First-principles data

| formula | symmetry | case | theory | remark | result |
|---|---|---|---|---|---|
| Sc₅SiS₅ | C2/m, #12 | (001) surface plane, terminated by half a plane of S, with ScS beneath | r2SCAN | - | work function 4.27 eV |
| Sc2Zn5In | Amm2 | - | r2SCAN | - | volume 17.2 Å³ per atom |
| strontium hexafluorozirconate | Cmme, #67 | Li_Sr center, in the growth that favours it most | r2SCAN with HSE06 band edges | - | formation energy with Fermi level at valence band top (charge +1) 1.77 eV; formation energy with Fermi level at valence band top (charge 0) 2.56 eV; formation energy with Fermi level at valence band top (charge -1) 3.54 eV |
| La₃Co₂B₂N₃ | I4/mmm, #139 | (101) surface plane, terminated by half a plane of N, with La and Co beneath | r2SCAN | - | outer atoms move out from slab middle (N) -0.45 Å |
| wurtzite zinc selenide | - | (101̄0) surface plane, ZnSe-terminated, with ZnSe beneath | r2SCAN | - | tensile surface stress averaged over directions 0.2 N/m |
| AgCuHgGeS₄ | I4̄, #82 | Tm_Hg center, in the growth that favours it most | r2SCAN with HSE06 band edges | - | formation energy with Fermi level at valence band top (charge +1) 0.28 eV; formation energy with Fermi level at valence band top (charge 0) 1.31 eV |
| Cu₂CdSnTe₂S₂ | Fmm2, #42 | Er_Cd center | HSE06 | 4f levels left out | transition level above valence band (+1/0) 0.56 eV; transition level below conduction band (+1/0) 0.00 eV |
| hexagonal cadmium telluride | - | Te_Cd center | r2SCAN+rVV10 with HSE06 band edges | - | transition level above valence band (+2/+1) 0.10 eV; transition level below conduction band (+2/+1) 1.51 eV; transition level above valence band (+1/0) 0.41 eV; transition level below conduction band (+1/0) 1.20 eV; transition level above valence band (0/-1) 1.37 eV; transition level below conduction band (0/-1) 0.25 eV |
| bixbyite indium(III) oxide | - | K_In center, site 8a at 0 0 0 | r2SCAN with HSE06 band edges | - | transition level above valence band (-1/-2) 1.45 eV; transition level below conduction band (-1/-2) 1.15 eV |
| PtSi₃P₂ | P1, #1 | - | r2SCAN | - | cohesive energy with spin-orbit coupling 4.77 eV/atom |
| Ba₃InP₃ | Pnma, #62 | (101) surface plane, terminated by Ba (out of Ba₂P), with BaP (out of Ba₂P) and P beneath, from the bulk band edges | HSE06 | - | electron affinity 1.44 eV |
| Hf₃Ni₄Sb₄ | I4̄2m, #121 | (001) surface plane, terminated by half a plane of Ni, with Sb beneath and, on the other side, terminated by half a plane of Ni, with HfSb₂ beneath | r2SCAN | - | mean surface energy 1.72 J/m²; mean tensile surface stress averaged over directions 0.8 N/m |